Calculated properties

Compound  Symmetry  Case  Theory  Remark  Result
amorphous ternary oxide containing gallium and zinc in a mole ratio of 1 to 1  -  Zn atom (bonded to 4 O; 3.90 Å from the defect) at interstitial H (charge -1; as a hydroxyl; nearest metals Zn at 2.5 Å, Ga at 2.6 Å, Zn at 2.6 Å, Zn at 2.6 Å and Zn at 2.6 Å)  r2SCAN  not checked against measurements; a learned potential made the glass; it may ionize in a larger cell; metals trap two of the electrons, and in HSE06 such forms are almost never as stable as charge +1; includes a lasting rearrangement of the glass; without the cell's charged background, about 0.2 eV higher per unit of positive charge; with the core hole its sign may differ  initial-state chemical shift of the Zn 1s binding energy from its mean in the defect-free film -0.19 eV; Zn 1s binding energy shift in the initial-state approximation, relative to the same atom without the defect -0.01 eV
InGaZnO4  P2/m  N on O's site next to Zn on Ga's site, Ga and Zn ordered in rows, charge +1, spin 1/2, on the O site with 2 Ga and 2 Zn at a mean 1.99 Å, about Cs symmetry, nucleus: In with 5 O at 2.10 to 2.17 Å, 4.1 Å from the atom with the most spin, mean of 2 alike  r2SCAN on HSE06 geometries  this charge is never the stable one  ¹¹⁵In nuclear quadrupole coupling constant 255 MHz; net spin within the atom's Voronoi cell 0.001 electrons
Mo(NH)(PF3)3 bound to the (001) face of β-Mo2N terminated by both molybdenum and nitrogen  -  -  rev-vdW-DF2  this method missed its lab check; some starts fell apart, so it may be short-lived  formation energy relative to Mo(s), HF(g), PH3(g), NH3(g) and H2(g) -8.03 eV
ZrO2:La (Pca2₁, 6.25% cation-site substitution, 1.56% of O sites vacant for charge balance)  -  (111) film at +1% biaxial strain, one quasi-random Zr30La2O63 cell, single domain, axis 1 the long one and 3 along the polarization as counted from fluorite  r2SCAN  not checked against measurements  effective piezoelectric coefficient d33,f of a clamped film along the film normal -2.64 pm/V
(3-aminopropyl)triethoxysilane adsorbed on hydroxylated monoclinic ZrO2(-111), with 4.5 bridging OH per nm²  -  coverage 0.75 per nm², intact  r2SCAN+rVV10  not checked against measurements; a bond of the surface opens  adsorption energy E_ads (negative = exothermic) -2.17 eV
HF2⁻-mediated Si–O bond breaking with NH4⁺ participation in the SiO2 model compound SiF3-OSi(OH)3 in water  -  3 further explicit waters, etchant at 1 mol/L, its parts already together, associative path  LC-ωPBE-D3(BJ)/SMD//B3LYP-D4  this method missed its lab check; the change with temperature is unreliable  log10 of the pseudo-first-order Eyring rate constant per bond in s⁻¹ at 80 °C and 1 mol/L preassociated etchant 8.3
beta-trisilicon tetranitride  -  Ta_{i} center  HSE06  a lower state may be missing; this method missed its lab check on levels  E_ZPL (hole capture, initial charge +1) 3.13 eV; relaxation energy E_rel (hole capture, initial charge +1) 0.62 eV; ⟨ħω⟩ (h⁺ capture, initial q = +1) 87 meV; lower limit on the Huang–Rhys factor for hole capture by a center of charge +1 7.1; classical barrier ΔEb for non-radiative hole capture in the +1 charge state 2.52 eV; photoluminescence peak energy for radiative recombination of a valence-band hole with the defect in charge state +1 2.50 eV
TiO2 in the rutile structure with Ti partially replaced by Ga and Ta (3 and 3, respectively, in 8 formula units)  -  one quasi-random cell, stress-free, space group Imm2, the ideal rutile cell's axes a ≤ b, single domain at 0 K and fixed strain  PBEsol  the same calculation in r2SCAN+rVV10 missed its lab check; a very soft mode makes the permittivity uncertain along one axis; the cell is polar, so this may be a frozen ferroelectric's response; its symmetry isn't settled; undoped rutile TiO2 comes out much too soft  lowest principal value of the static dielectric constant κ 33.0; second-largest eigenvalue of the total (electronic + ionic) dielectric tensor 77.0; largest eigenvalue of the static dielectric tensor 108
noncrystalline SiO2 surface with 4.1 OH per 100 Å²  -  etch step (*O)3SiF + H2(g) → (*O)2SiHF + *OH (H2 breaking the Si-O back bond), at the Si that starts bonded to F at 1.58, O at 1.60, O at 1.61 and O at 1.63 Å, whose 1.63 Å bond breaks, 1.45 nm² cell  r2SCAN+rVV10  one patch of a glass that a learned potential made; one site of one small amorphous model; the reference surface relaxed to a lower form; the surface is metastable, as it has a lower form  outward dipole moment of the cell with the products adsorbed, relative to the unreacted surface 0.24 e Å
monoclinic (P21/c) ZrO2 with Y on 6.25% of the cation sites and compensating vacancies on 1.56% of the O sites  -  clamped to the polar phase's (001) plane at -1% biaxial strain, in its own lowest orientation, one quasi-random Zr30Y2O63 cell  r2SCAN  not checked against measurements  pseudocubic short-axis length 5.037 angstrom; length of the middle pseudocubic axis 5.243 angstrom; long-axis lattice parameter of the pseudocubic cell 5.382 angstrom
zinc-blende aluminium antimonide  -  Ti_{Al} center  HSE06  -  d_min(Ti–Sb), q = +1 2.69 angstrom; off-center displacement of Ti (charge state +1) 0.10 angstrom; d_min(Ti–Sb), q = 0 2.72 angstrom; off-center displacement of Ti (charge state 0) 0.12 angstrom; d_min(Ti–Sb), q = -1 2.74 angstrom; off-center displacement of Ti (charge state -1) 0.04 angstrom
an O vacancy near the interface of amorphous HfO2 on amorphous InGa3Zn2O8  -  0.1 Å into the amorphous HfO2 from interface 2, total charge +1, reaction: H in the O vacancy → the vacancy + H on a nearby anion  r2SCAN  one path at one site in one model; the products have a lower arrangement; not checked against measurements  reverse barrier 0.24 eV; reaction energy, ΔE 1.19 eV
clean (0001)-oriented α-Al2O3 surface  -  surface Al atom (bonded to 6 O, and to Si of the adsorbate; 1.2 Å below the adsorbate-free surface's top heavy atom) beside reacted SiBr4 (split into Br3Si (on Al and O) and Br (on Al)), coverage 0.73 per nm²  r2SCAN on r2SCAN+rVV10 geometries  other products may be lower  Q_Bader of Al (ground state) 2.50 e; q_Bader(Al) with the core hole (hole charge included) 2.97 e
MeCHO adsorbed on bare TiN(100)  -  coverage 0.86 per nm², intact  r2SCAN+rVV10 in VASP  this method missed its lab check  adsorption energy E_ads (negative = exothermic) -1.46 eV
heavily beryllium-doped GaN (P63mc, 2.78% of the gallium replaced, 1.2×10²¹ dopant atoms/cm³)  -  periodic array of neutral dopants, at the undoped r2SCAN lattice, no spin-orbit coupling  r2SCAN  the same calculation in HSE06 missed its lab check  calculated Δ(EC − EV) on doping for the host-like band edges 0.012 eV
Ga vacancy near the interface of Al2O3 on GaN(0001)  -  3.4 Å into the GaN from interface 1, the Ga face, (0001), of GaN against Al2O3, at a site bonded to 4 N  HISS  one site in one model; a metastable level in HSE06; not converged with the cell's size; the same calculation in HSE06 missed its lab check  defect transition level (-2/-3) above EV of GaN 2.06 eV